Simulation summary

crystal, case, functional, remark, solute contribution to the specific grain boundary resistance [fΩ m²], AR [fΩ m²], average reflection probability R [%], areal Landauer conductance [×10¹⁵ S/m²]
Zn at the Σ5 (210)[001] symmetric tilt grain boundary in fcc Ir, "substituting for Ir, 1.21 solute atoms per nm²", PBEsol + Landauer transport, the same calculation in r2SCAN missed its lab check on pure metals' clean boundaries; may not be converged, 0.113, 0.561, 53.7, 0.9566
Cl-substituted (112)[1-10] STGB (Mo site) of C11b MoSi₂, 2.44 solute atoms per nm², r2SCAN + Landauer transport, "this method missed its lab check on pure metals' clean boundaries; may not be converged; sensitive to the cell, as the crystal has few channels", -1.4, 13.5, 63.6, 0.04720
N at the Σ7 (0001) twist grain boundary in hcp Ru, "interstitial, 2.26 solute atoms per nm²", r2SCAN + Landauer transport, this method missed its lab check on pure metals' clean boundaries; the solute changed the boundary's structure; may not be converged, -0.042, 0.586, 49.7, 0.8485
Co at the Σ11 (113) symmetric tilt boundary about [1-10] in fcc Rh, "substituting for Rh, 8.35 solute atoms per nm²", LDA + Landauer transport, the same calculation in r2SCAN missed its lab check on pure metals' clean boundaries; what a magnetic solute adds depends strongly on the functional; may not be converged, 0.129, 0.329, 43.6, 1.324
Cl substituting for Si at the (101) twin boundary in MnP-type NiSi, 1.98 solute atoms per nm², LAK + Landauer transport, the same calculation in r2SCAN missed its lab check on pure metals' clean boundaries; a lower structure may exist; the solute changed the boundary's structure; may not be converged, 0.82, 2.57, 61.4, 0.2388
CsCl-type RuAl Σ3 (112)[1-10] symmetric tilt boundary with Ru replacing Al, 4.59 solute atoms per nm², PBEsol + Landauer transport, the same calculation in r2SCAN missed its lab check on pure metals' clean boundaries; may not be converged, 2.09, 2.71, 78.8, 0.2903
Cl substituting for Ni at the Σ3 (111)[1-10] symmetric tilt grain boundary in CsCl-type NiAl, 1.76 solute atoms per nm², LAK + Landauer transport, the same calculation in r2SCAN missed its lab check on pure metals' clean boundaries; may not be converged, 0.463, 1.18, 56.0, 0.4741
N in the core of the Σ13 (320)[001] STGB in FCC Cu, "interstitial, 4.34 solute atoms per nm²", LAK + Landauer transport, the same calculation in r2SCAN missed its lab check on pure metals' clean boundaries; may not be converged, 0.657, 0.777, 47.5, 0.6110
interstitial H at the (101) twin boundary of C54-TiSi₂, "2.49 solute atoms per nm², with a the shortest axis and c the longest", r2SCAN + Landauer transport, this method missed its lab check on pure metals' clean boundaries; the solute hardly binds there; the solute's site lies off the boundary plane; may not be converged, 0.21, 1.19, 43.4, 0.3643
P at the bcc Mo Σ19(116)[1-10] STGB, "substituting for Mo, 3.27 solute atoms per nm²", LAK + Landauer transport, the same calculation in r2SCAN missed its lab check on pure metals' clean boundaries; may not be converged, 0.187, 1.08, 56.5, 0.5209
Si substituting for Al at the Σ11 (113)[1-10] symmetric tilt grain boundary in L12 Al3Sc, 0.9 solute atoms per nm², r2SCAN + Landauer transport, this method missed its lab check on pure metals' clean boundaries; may not be converged, -0.020, 1.72, 49.6, 0.2881
W substituting for Si at the Σ11 (113)[1-10] symmetric tilt grain boundary in fluorite CoSi₂, 2.13 solute atoms per nm², r2SCAN + Landauer transport, this method missed its lab check on pure metals' clean boundaries; may not be converged, 2.13, 4.11, 76.7, 0.1866